DFT results

Q: What does r2SCAN give for Ca₂Cu₂Sn₃ in Cmcm, No. 63?
A: The Cu 3d PDOS per atom integrated over occupied states is 9.8, the EF-referenced center of mass of the occupied Cu 3d partial DOS is -2.91 eV, the Sn 5s PDOS per atom integrated over occupied states is 1.6, the EF-referenced center of mass of the occupied Sn 5s partial DOS is -7.37 eV, the Sn 5p PDOS per atom integrated over occupied states is 3.5 and the EF-referenced center of mass of the occupied Sn 5p partial DOS is -2.35 eV.

Q: What does r2SCAN give for ZrRhSn in P-62c?
A: The Sn 5p PDOS per atom integrated over occupied states is 2.9 and the EF-referenced center of mass of the occupied Sn 5p partial DOS is -3.42 eV.

Task: estimate the r2SCAN result for Lu₂ZnO₄ in Fd3̄m, No. 227.
Answer: O 2p PDOS per atom integrated over occupied states 5.0 and occupied O 2p band centre relative to the VBM -2.19 eV

Q: What does r2SCAN+U+rVV10 give for KMn₂InBr₆ in C2/c, No. 15?
A: The K 3p PDOS per atom integrated over occupied states is 6.0, the occupied K 3p band centre relative to the VBM is -13.14 eV, the Mn 3d PDOS per atom integrated over occupied states is 5.2, the occupied Mn 3d band centre relative to the VBM is -4.02 eV, the In 5s PDOS per atom integrated over occupied states is 1.9 and the occupied In 5s band centre relative to the VBM is -2.20 eV.

Task: estimate the r2SCAN result for BiReO₄ in Cmcm, No. 63.
Answer: Bi 6s PDOS per atom integrated over occupied states 1.8, EF-referenced center of mass of the occupied Bi 6s partial DOS -10.64 eV, Bi 6p PDOS per atom integrated over occupied states 1.3, EF-referenced center of mass of the occupied Bi 6p partial DOS -5.93 eV, Re 5d PDOS per atom integrated over occupied states 4.4 and EF-referenced center of mass of the occupied Re 5d partial DOS -5.36 eV

Task: estimate the r2SCAN result for ScIr₂Si in Cmcm, No. 63.
Answer: Sc 3d PDOS per atom integrated over occupied states 1.9, EF-referenced center of mass of the occupied Sc 3d partial DOS -2.33 eV, Ir 5d PDOS per atom integrated over occupied states 8.1, EF-referenced center of mass of the occupied Ir 5d partial DOS -3.09 eV, Si 3p PDOS per atom integrated over occupied states 2.8 and EF-referenced center of mass of the occupied Si 3p partial DOS -4.75 eV

Task: estimate the r2SCAN result for La₃Ag₃Ga₈ in Immm, No. 71.
Answer: Ga 4s PDOS per atom integrated over occupied states 1.1, EF-referenced center of mass of the occupied Ga 4s partial DOS -6.72 eV, Ga 4p PDOS per atom integrated over occupied states 2.1 and EF-referenced center of mass of the occupied Ga 4p partial DOS -3.12 eV

Q: What does r2SCAN+rVV10 give for C6H10Cl4N2Pt in P21/c?
A: The N 2p PDOS per atom integrated over occupied states is 3.7, the occupied N 2p band centre relative to the VBM is -4.94 eV, the H 1s PDOS per atom integrated over occupied states is 0.7, the occupied H 1s band centre relative to the VBM is -4.67 eV, the Pt 5d PDOS per atom integrated over occupied states is 7.9 and the occupied Pt 5d band centre relative to the VBM is -3.83 eV.

Task: estimate the r2SCAN result for Hf4NiPd in P4/mcc.
Answer: Hf 5d PDOS per atom integrated over occupied states 3.0, EF-referenced center of mass of the occupied Hf 5d partial DOS -1.72 eV, Ni 3d PDOS per atom integrated over occupied states 8.8, EF-referenced center of mass of the occupied Ni 3d partial DOS -2.55 eV, Pd 4d PDOS per atom integrated over occupied states 9.2 and EF-referenced center of mass of the occupied Pd 4d partial DOS -4.17 eV

Task: estimate the r2SCAN result for LaCo2Al5 in Immm.
Answer: Al 3p PDOS per atom integrated over occupied states 2.2 and EF-referenced center of mass of the occupied Al 3p partial DOS -3.33 eV

Q: What does r2SCAN give for Fe7Al3H2 in Cmmm?
A: The Fe 3d PDOS per atom integrated over occupied states is 6.8, the EF-referenced center of mass of the occupied Fe 3d partial DOS is -3.03 eV, the Al 3p PDOS per atom integrated over occupied states is 2.7, the EF-referenced center of mass of the occupied Al 3p partial DOS is -4.00 eV, the H 1s PDOS per atom integrated over occupied states is 1.2 and the EF-referenced center of mass of the occupied H 1s partial DOS is -8.60 eV.

Task: estimate the r2SCAN result for LaYAgIn in F4̄3m, No. 216.
Answer: Ag 4d PDOS per atom integrated over occupied states 9.8, EF-referenced center of mass of the occupied Ag 4d partial DOS -4.97 eV, In 5s PDOS per atom integrated over occupied states 1.2, EF-referenced center of mass of the occupied In 5s partial DOS -5.58 eV, In 5p PDOS per atom integrated over occupied states 2.5 and EF-referenced center of mass of the occupied In 5p partial DOS -1.54 eV

Task: estimate the r2SCAN result for Rb2Cr2O7 in P-1.
Answer: Rb 4p PDOS per atom integrated over occupied states 6.0, occupied Rb 4p band centre relative to the VBM -7.99 eV, Cr 3d PDOS per atom integrated over occupied states 3.9, occupied Cr 3d band centre relative to the VBM -3.43 eV, O 2p PDOS per atom integrated over occupied states 4.7 and occupied O 2p band centre relative to the VBM -1.95 eV

Q: What does r2SCAN give for In₈Bi in I4/mmm, No. 139?
A: The In 5s PDOS per atom integrated over occupied states is 1.4, the EF-referenced center of mass of the occupied In 5s partial DOS is -4.47 eV, the In 5p PDOS per atom integrated over occupied states is 1.7, the EF-referenced center of mass of the occupied In 5p partial DOS is -3.52 eV, the Bi 6s PDOS per atom integrated over occupied states is 1.8 and the EF-referenced center of mass of the occupied Bi 6s partial DOS is -10.65 eV.

Task: estimate the r2SCAN result for LaMg3In4 in P4/mmm.
Answer: La 5d PDOS per atom integrated over occupied states 2.7, EF-referenced center of mass of the occupied La 5d partial DOS -2.09 eV, La 4f PDOS per atom integrated over occupied states 0.1, EF-referenced center of mass of the occupied La 4f partial DOS -1.11 eV, In 5s PDOS per atom integrated over occupied states 1.4 and EF-referenced center of mass of the occupied In 5s partial DOS -5.43 eV

Q: What does r2SCAN+rVV10 give for C₁₂H₁₂NaO₁₂Sm in C222₁, No. 20?
A: The O 2p PDOS per atom integrated over occupied states is 4.8 and the occupied O 2p band centre relative to the VBM is -3.40 eV.

Task: estimate the r2SCAN result for ScZrCo in Cm.
Answer: Sc 3d PDOS per atom integrated over occupied states 1.9, EF-referenced center of mass of the occupied Sc 3d partial DOS -1.56 eV, Zr 4d PDOS per atom integrated over occupied states 3.2, EF-referenced center of mass of the occupied Zr 4d partial DOS -1.77 eV, Co 3d PDOS per atom integrated over occupied states 7.9 and EF-referenced center of mass of the occupied Co 3d partial DOS -2.08 eV

Q: What does r2SCAN give for TmAg₂In in Fm3̄m, No. 225?
A: The In 5p PDOS per atom integrated over occupied states is 2.7 and the EF-referenced center of mass of the occupied In 5p partial DOS is -2.66 eV.

Q: What does r2SCAN give for FeCo in Amm2?
A: The Fe 3d PDOS per atom integrated over occupied states is 6.7, the EF-referenced center of mass of the occupied Fe 3d partial DOS is -3.09 eV, the Co 3d PDOS per atom integrated over occupied states is 7.7 and the EF-referenced center of mass of the occupied Co 3d partial DOS is -3.04 eV.

Q: What does r2SCAN give for La₂PdGa₈ in P4/mmm, No. 123?
A: The La 5d PDOS per atom integrated over occupied states is 2.6, the EF-referenced center of mass of the occupied La 5d partial DOS is -2.68 eV, the La 4f PDOS per atom integrated over occupied states is 0.2, the EF-referenced center of mass of the occupied La 4f partial DOS is -1.46 eV, the Pd 4d PDOS per atom integrated over occupied states is 9.2 and the EF-referenced center of mass of the occupied Pd 4d partial DOS is -4.16 eV.

Q: What does r2SCAN give for Sc₂CrRh₅B₂ in P4/mbm, No. 127?
A: The Sc 3d PDOS per atom integrated over occupied states is 1.7, the EF-referenced center of mass of the occupied Sc 3d partial DOS is -2.76 eV, the Cr 3d PDOS per atom integrated over occupied states is 4.8, the EF-referenced center of mass of the occupied Cr 3d partial DOS is -1.85 eV, the Rh 4d PDOS per atom integrated over occupied states is 8.3 and the EF-referenced center of mass of the occupied Rh 4d partial DOS is -3.18 eV.

Q: What does r2SCAN+U give for Sr₃Co₂TaO₉ in C2, No. 5?
A: The Co 3d PDOS per atom integrated over occupied states is 6.8, the occupied Co 3d band centre relative to the VBM is -4.86 eV, the Ta 5d PDOS per atom integrated over occupied states is 2.4, the occupied Ta 5d band centre relative to the VBM is -4.12 eV, the O 2p PDOS per atom integrated over occupied states is 5.1 and the occupied O 2p band centre relative to the VBM is -2.56 eV.

Task: estimate the r2SCAN+rVV10 result for C₁₈H₈B₂N₄S₄ in P1̄, No. 2.
Answer: C 2p PDOS per atom integrated over occupied states 2.7, occupied C 2p band centre relative to the VBM -4.97 eV, H 1s PDOS per atom integrated over occupied states 0.7, occupied H 1s band centre relative to the VBM -5.56 eV, B 2p PDOS per atom integrated over occupied states 2.0 and occupied B 2p band centre relative to the VBM -3.17 eV

Q: What does r2SCAN+U give for ZnFeP2O7 in P21/c?
A: The Zn 3d PDOS per atom integrated over occupied states is 10, the occupied Zn 3d band centre relative to the VBM is -5.61 eV, the Fe 3d PDOS per atom integrated over occupied states is 6.1, the occupied Fe 3d band centre relative to the VBM is -3.30 eV, the P 3p PDOS per atom integrated over occupied states is 1.0 and the occupied P 3p band centre relative to the VBM is -6.91 eV.

Q: What does r2SCAN+rVV10 give for CaBi₂S₄ in Cmcm, No. 63?
A: The Bi 6s PDOS per atom integrated over occupied states is 2.0, the occupied Bi 6s band centre relative to the VBM is -10.00 eV, the Bi 6p PDOS per atom integrated over occupied states is 2.1, the S 3p PDOS per atom integrated over occupied states is 4.9 and the occupied S 3p band centre relative to the VBM is -2.24 eV.

Task: estimate the r2SCAN+U result for CoTiWO6 in P-31c.
Answer: O 2p PDOS per atom integrated over occupied states 4.9 and occupied O 2p band centre relative to the VBM -2.93 eV

Q: What does r2SCAN give for FeRhPt3 in Cmcm?
A: The Fe 3d PDOS per atom integrated over occupied states is 6.4, the EF-referenced center of mass of the occupied Fe 3d partial DOS is -3.89 eV, the Rh 4d PDOS per atom integrated over occupied states is 8.3, the EF-referenced center of mass of the occupied Rh 4d partial DOS is -2.80 eV, the Pt 5d PDOS per atom integrated over occupied states is 9.0 and the EF-referenced center of mass of the occupied Pt 5d partial DOS is -3.60 eV.

Q: What does r2SCAN give for Mg₁₄AlBi in Amm2, No. 38?
A: The Al 3p PDOS per atom integrated over occupied states is 3.1, the EF-referenced center of mass of the occupied Al 3p partial DOS is -2.81 eV, the Bi 6s PDOS per atom integrated over occupied states is 1.9, the EF-referenced center of mass of the occupied Bi 6s partial DOS is -11.47 eV, the Bi 6p PDOS per atom integrated over occupied states is 4.3 and the EF-referenced center of mass of the occupied Bi 6p partial DOS is -3.52 eV.

Q: What does r2SCAN give for La2ZnIn3 in Cm?
A: The In 5s PDOS per atom integrated over occupied states is 1.1, the EF-referenced center of mass of the occupied In 5s partial DOS is -5.95 eV, the In 5p PDOS per atom integrated over occupied states is 2.2 and the EF-referenced center of mass of the occupied In 5p partial DOS is -2.36 eV.

Task: estimate the r2SCAN result for BaAg₄F₁₂ in Im3̄m, No. 229.
Answer: Ag 4d PDOS per atom integrated over occupied states 9.1, EF-referenced center of mass of the occupied Ag 4d partial DOS -3.23 eV, Ba 5p PDOS per atom integrated over occupied states 6.0, EF-referenced center of mass of the occupied Ba 5p partial DOS -10.26 eV, F 2p PDOS per atom integrated over occupied states 5.6 and EF-referenced center of mass of the occupied F 2p partial DOS -3.36 eV

Q: What does r2SCAN give for LaB₂C in Pbam, No. 55?
A: The La 5d PDOS per atom integrated over occupied states is 1.9, the EF-referenced center of mass of the occupied La 5d partial DOS is -3.37 eV, the La 4f PDOS per atom integrated over occupied states is 0.2, the EF-referenced center of mass of the occupied La 4f partial DOS is -2.16 eV, the B 2p PDOS per atom integrated over occupied states is 2.3 and the EF-referenced center of mass of the occupied B 2p partial DOS is -4.53 eV.

Q: What does r2SCAN give for Zr₃Rh₅ in Cmcm, No. 63?
A: The Zr 4d PDOS per atom integrated over occupied states is 2.8, the EF-referenced center of mass of the occupied Zr 4d partial DOS is -2.97 eV, the Rh 4d PDOS per atom integrated over occupied states is 8.3 and the EF-referenced center of mass of the occupied Rh 4d partial DOS is -2.72 eV.